Computed values

Compound & Space group & Case & Method & D(E) averaged from about 0.4 eV below to about 0.4 eV above E_F [states/eV per atom] & DOS spin polarization near E_F [%] & Cell spin magnetic moment [μ_B] & Largest local magnetic moment (spin contribution) [μ_B] \\
\hline
Co4NiCu3 & R-3m, rhombohedral & neutral Co-site vacancy (V(Co)) (next to 6 Co and 6 Cu), cell size N_atoms = 32 & r2SCAN & 0.754 & -63.51 & 29.64 & 1.951 \\